Simulation summary

r2SCAN run on beta-MoSi2 [P6222], interstitial W (remark: the guest may have taken a host atom's site; this charge state isn't settled) finished: nearest-neighbour W–Si distance, charge state -2 = 2.44 Å